{"formula": "Si interstitial near the SiO2/Si3N4 interface", "case": "2.4 Å inside amorphous Si3N4 from interface 1, 2×N + 1×O + 1×Si bonding in charge state +2, 2×N + 1×Si in charge state -2", "xc": "DFT-HSE06", "remark": "one site in one model; a metastable level; includes a wider rearrangement of the stack; the defect moves or rebonds away from this site; its depth differs with its charge; this method missed its lab check; includes rebonding", "vertical transition level relative to the a-Si3N4 valence band maximum, q = -1 → 0 [eV]": 0.93, "lattice relaxation energy following the vertical -1 → 0 transition [eV]": 2.39, "ΔQ (0/-1) [amu^½ Å]": 18.5}